According to r2SCAN, TiW₂Cu (space group P4/nmm, #129) has a mass density of 13.36 g/cm³, an energy above the lowest-energy combination of other phases of -5 meV atom⁻¹, an E_coh per atom of 6.24 eV per atom and an electronic density of states at the Fermi level N(EF) of 0.37 per eV per atom.
At the r2SCAN level, I-Cu₂WS₄ shows a net magnetic moment μ of 0.00 μB/atom.